Calculated properties

1. rhombohedral Y₂Pd₆B in #166: DFT-r2SCAN nearest neighbours (Pd–B) 2.14 Å, nearest neighbours (Y–Pd) 2.90 Å
2. monoclinic Ca₂Ir₂GaGe₃ in #8: DFT-r2SCAN nearest neighbours (Ir–Ge) 2.52 Å, nearest neighbours (Ir–Ga) 2.56 Å, nearest neighbours (Ca–Ir) 2.95 Å
3. Y2IrCu2 in C2/c: DFT-r2SCAN nearest neighbours (Cu–Cu) 2.48 Å, nearest neighbours (Ir–Cu) 2.62 Å, nearest neighbours (Y–Cu) 2.86 Å
4. rhombohedral SrY₃Rh₈ in #160: DFT-r2SCAN nearest neighbours (Rh–Rh) 2.63 Å, nearest neighbours (Y–Rh) 3.08 Å, nearest neighbours (Sr–Rh) 3.12 Å
5. orthorhombic Tb₂ZrS₅ in #62: DFT-r2SCAN nearest neighbours (Zr–S) 2.52 Å, nearest neighbours (Tb–S) 2.82 Å
6. Ru6Cu3Sb8 in P-3m1: DFT-r2SCAN nearest neighbours (Ru–Sb) 2.55 Å, nearest neighbours (Ru–Cu) 2.60 Å
7. orthorhombic CaLaRhAu in #38: DFT-r2SCAN nearest neighbours (Rh–Au) 2.87 Å, nearest neighbours (La–Rh) 2.97 Å, nearest neighbours (Ca–Au) 3.00 Å
8. tetragonal Ta₂RuPdSn₂ in #122: DFT-r2SCAN nearest neighbours (Ta–Ru) 2.64 Å, nearest neighbours (Pd–Sn) 2.67 Å